Simulation summary

compound  case  functional  remark  result
amorphous Ga2O3  O atom (bonded to 3 Ga; 2.38 Å from the defect) at an O vacancy holding two H (charge 0; as two H on metals; the missing O was bonded to 3 Ga; nearest metals Ga at 1.6 Å, Ga at 1.8 Å, Ga at 2.7 Å, Ga at 2.8 Å and Ga at 3.4 Å)  HSE06 on r2SCAN geometries  such values missed their lab check; a learned potential made the glass  quadrupole coupling C_Q of ¹⁷O 6.09 MHz
amorphous In-Ga-Zn oxide (In:Ga:Zn = 3:2:1)  O atom (bonded to 3 In; 3.18 Å from the defect) at an O vacancy holding two H (charge +2; as one H on metal and a hydroxyl; the missing O was bonded to 2 In, 1 Ga and 1 Zn; nearest metals Ga at 1.9 Å, Zn at 2.4 Å, In at 2.7 Å, In at 3.0 Å and In at 3.7 Å)  LAK on r2SCAN geometries  such values missed their lab check; a learned potential made the glass  quadrupole coupling C_Q of ¹⁷O 5.41 MHz
amorphous InGaZnO4 of low density (5.24 g/cm³)  O atom (bonded to 3 Ga; 3.61 Å from the defect) at interstitial H (charge -1; as a hydroxyl; nearest metals In at 2.6 Å, In at 2.6 Å, Ga at 2.7 Å, Ga at 2.8 Å and In at 2.8 Å)  LAK on r2SCAN geometries  such values missed their lab check; a learned potential made the glass; metals trap two of the electrons, and in HSE06 such forms are almost never as stable as charge +1  quadrupole coupling C_Q of ¹⁷O 4.24 MHz
a-InZnO (In:Zn = 5:1)  O atom (bonded to 4 In at 2.18 to 2.26 Å), defect-free, quenched sample 1  r2SCAN meta-GGA  such values missed their lab check; a learned potential made the glass  quadrupole coupling C_Q of ¹⁷O 1.54 MHz; field-gradient asymmetry η 0.45
amorphous In-Ga-Zn oxide (In:Ga:Zn = 5:1:6)  O atom (bonded to 2 In and 2 Zn; 2.99 Å from the defect) at an O vacancy holding one H (charge +1; as H on metal; the missing O was bonded to 1 In, 1 Ga and 1 Zn; nearest metals Ga at 1.8 Å, In at 2.0 Å, Zn at 2.8 Å, In at 3.4 Å and Zn at 3.7 Å)  r2SCAN meta-GGA  such values missed their lab check; a learned potential made the glass  quadrupole coupling C_Q of ¹⁷O -2.75 MHz; field-gradient asymmetry η 0.55
amorphous InGaZnO_x (In/Ga/Zn molar ratio 1/3/2)  O atom (bonded to 2 In, 1 Ga and 1 Zn at 1.85 to 2.47 Å), defect-free, quenched sample 3  LAK on r2SCAN geometries  such values missed their lab check; a learned potential made the glass  quadrupole coupling C_Q of ¹⁷O 4.43 MHz
amorphous InGaZnO_x (In/Ga/Zn molar ratio 10/1/1)  O atom (bonded to 3 In and 1 Zn at 1.92 to 2.28 Å), defect-free, quenched sample 1  r2SCAN with semicore states  such values missed their lab check; a learned potential made the glass  quadrupole coupling C_Q of ¹⁷O -2.64 MHz
a-GaZnO (Ga:Zn = 1:1)  O atom (bonded to 2 Ga and 2 Zn; 3.59 Å from the defect) at an O vacancy holding two H (charge +2; as one H on metal and a hydroxyl; the missing O was bonded to 2 Ga and 2 Zn; nearest metals Ga at 1.8 Å, Zn at 2.6 Å, Zn at 2.9 Å, Ga at 3.0 Å and Zn at 3.1 Å)  HSE06 on r2SCAN geometries  such values missed their lab check; a learned potential made the glass  quadrupole coupling C_Q of ¹⁷O -3.29 MHz